First-principles data

* monoclinic CuNiF$_{5}$ in C2/c: r2SCAN+U site magnetic moment (max.) 1.69 Bohr magnetons, net magnetization 0.00 T, energy gain of the FM state over the most stable alternative spin configuration -105 meV per magnetic atom
* hexagonal Ca$_{2}$Ag$_{3}$Pb in P6/mmm: DFT (r2SCAN) density 6.85 g/cm3, formation energy ΔE$_{cp}$ relative to the most competing phases 66 meV atom⁻¹, cohesive energy per atom 2.92 eV atom⁻¹, N(E$_{F}$) 0.40 per eV per atom
* monoclinic KAuI$_{3}$ in P2$_{1}$/c: DFT-PBE density 4.84 g/cm3, formation energy ΔE$_{cp}$ relative to the most competing phases -10 meV atom⁻¹, cohesive energy per atom 2.24 eV atom⁻¹
* cubic YCo$_{13}$ in Fm$\bar{3}$c, double counting: fixed, kelvin: 1200: PBEsol+DMFT at 1200 K with a fixed double counting, paramagnetic DMFT-calculated electronic gap of the paramagnet 0.0 eV, m*/m$_{band}$ (DMFT) 1.9, DMFT-calculated electronic heat capacity coefficient per f.u. 192.5 mJ/(mol K²), max. long-lived local moment m$_{z}$ (DMFT, PM phase) 0.9 Bohr magnetons, maximum root-mean-square z component of the instantaneous local moment in DMFT 1.61 Bohr magnetons